DFT results

CH2* + O* → CH* + OH* on Ru(0001)
functional: rev-vdW-DF2
remark: this method missed its lab check
activation energy Ea (reference: reactants adsorbed separately): 1.29 eV